First-principles data

CCHCHCC/Mo(321) adsorption system / optB88-vdW//rev-vdW-DF2 (remark: the same calculation in rev-vdW-DF2 missed its lab check) / formation energy relative to CH4(g) and H2(g): 3.97 eV
H(ads) as an atomic adsorbate on Si-terminated TaSi2(10-12) / r²SCAN+rVV10//rev-vdW-DF2 (remark: the same calculation in rev-vdW-DF2 missed its lab check) / formation energy referenced to gas-phase H2: -0.46 eV
O interstitial in 1:4:1 (In:Ga:Zn) amorphous In-Ga-Zn oxide, at a site where it rests at charge 0 as a peroxide ion, with O bonded to Ga at 1.91 Å, Zn at 1.94 Å, and O bonded to Ga at 1.86 Å, In at 2.26 Å, Fermi level at the conduction band minimum, against ½O2 / r²SCAN (remark: a learned potential made the glass; not checked against measurements, and a related check on crystals missed; one site in one model) / E_form, charge state -2: -1.27 eV
N_O defect in amorphous InGaZnO4 with a low mass density of 4.75 g cm⁻³, at an O site originally bonded to Ga at 1.86 Å, Zn at 1.96 Å, Zn at 2.00 Å, Zn at 2.07 Å, Fermi level at the conduction band minimum, against ½N2 and ½O2 / HISS (remark: a learned potential made the glass; not checked against measurements, and a related check on crystals missed; one site in one model) / E_form, charge state +1: 7.13 eV / E_form, charge state -1: 3.83 eV
F interstitial in 2:1:3 (In:Ga:Zn) amorphous In-Ga-Zn oxide, at a site where it rests at charge -1 as a fluoride ion, with F bonded to Zn at 2.00 Å, Zn at 2.23 Å, Fermi level at the conduction band minimum, against ½F2 / r²SCAN (remark: a learned potential made the glass; not checked against measurements; one site in one model) / E_form, charge state -1: -2.97 eV
Mo((CH3)3CN)2(N(CH3)2)2(NH2) adsorbed on Mo/N-terminated β-Mo2N(001) / r²SCAN+rVV10//rev-vdW-DF2 (remark: the same calculation in rev-vdW-DF2 missed its lab check) / formation energy taking Mo(s), CH4(g), NH3(g) and H2(g) as the reference states: 5.80 eV
CHCH2CHC adsorbed on Ir(211) / rev-vdW-DF2 (remark: this method missed its lab check) / formation energy relative to CH4(g) and H2(g): 3.10 eV
an O vacancy near the interface of amorphous Al2O3 on amorphous SiO2, 5.9 Å into the amorphous SiO2 from interface 2, at a site bonded to 2 Si, Fermi level at the VBM of amorphous Al2O3, against O2 molecules / r²SCAN (remark: one site in one model; not converged with the cell's size; not checked against measurements) / E_form(q = +2): 3.37 eV / E_form(q = +1): 5.36 eV
F on O's site in amorphous In-Ga-Zn oxide (In:Ga:Zn = 1:3:2), at an O site originally bonded to Ga at 1.87 Å, Ga at 1.87 Å, Ga at 1.88 Å, Fermi level at the conduction band minimum, against ½F2 and ½O2 / HISS (remark: a learned potential made the glass; not checked against measurements; one site in one model) / E_form, charge state +1: 0.89 eV / E_form, charge state -1: 1.59 eV
interstitial H near the a-HfO2/a-Al2O3 interface, 0.8 Å into the amorphous Al2O3 from interface 2, bonded to 1 O at charge +1, bonded to 2 Hf at charge -1, Fermi level at the VBM of amorphous HfO2, against H2 molecules / HISS (remark: one site in one model; the H stays a proton, with its electrons on the stack's own atoms; a charge may be bound only by the small cell; not checked against measurements) / E_form(q = 0): 2.01 eV
MoO(OH)Cl2 adsorbate on the Si termination of hexagonal MoSi2(10-11) / optB88-vdW//rev-vdW-DF2 (remark: the same calculation in rev-vdW-DF2 missed its lab check; some starts fell apart, so it may be short-lived) / formation energy taking Mo(s), HCl(g), H2O(g) and H2(g) as the reference states: -3.87 eV
N on O's site in amorphous In-Zn oxide (In:Zn = 1:1), at an O site originally bonded to Zn at 1.95 Å, In at 2.07 Å, Zn at 2.08 Å, In at 2.14 Å, Fermi level at the conduction band minimum, against ½N2 and ½O2 / HISS (remark: a learned potential made the glass; not checked against measurements, and a related check on crystals missed; a single hole may be bound too weakly; one site in one model) / E_form, charge state 0: 5.10 eV